First-principles data

monoclinic Cu<sub>2</sub>NiSn [Pm]; MACE-MPA-0 (machine-learned potential); shear modulus (Hill average) 43.82 GPa; Young's modulus (Hill average) 117.8 GPa; Poisson's ratio (Hill average) 0.344; longitudinal speed of sound in a polycrystal 4.489 km/s; transverse speed of sound in a polycrystal 2.190 km/s; elastic Debye temperature 305.1 K
Si-III; PBE (remark: doubtful); shear modulus (Hill average) 62.38 GPa; Young's modulus (Hill average) 149.9 GPa; elastic constant C11 170.2 GPa; elastic constant C12 40.49 GPa; elastic constant C44 60.77 GPa; Poisson's ratio (Hill average) 0.202 [lab value: Si (Fd-3m): shear modulus = 64.1 GPa; Si (diamond cubic, Fd-3m): Poisson's ratio = 0.28 (300 K, (100) orientation); Si (phase not stated): Young's modulus = 160 GPa (polycrystal, microscale structure)]
orthorhombic ordered Ta<sub>0.25</sub>Nb<sub>0.75</sub>P [Pmm2]; PET-OMAD-S (machine-learned potential); shear modulus (Hill average) 97.21 GPa; Young's modulus (Hill average) 247.7 GPa; Poisson's ratio (Hill average) 0.274; longitudinal speed of sound in a polycrystal 6.331 km/s; transverse speed of sound in a polycrystal 3.531 km/s; elastic Debye temperature 469.1 K
monoclinic ordered Ta<sub>0.4</sub>Nb<sub>0.6</sub>C [C2/m]; SevenNet-l3i5 (machine-learned potential); shear modulus (Hill average) 162.6 GPa; Young's modulus (Hill average) 414.6 GPa; Poisson's ratio (Hill average) 0.275; longitudinal speed of sound in a polycrystal 7.156 km/s; transverse speed of sound in a polycrystal 3.984 km/s; elastic Debye temperature 587.5 K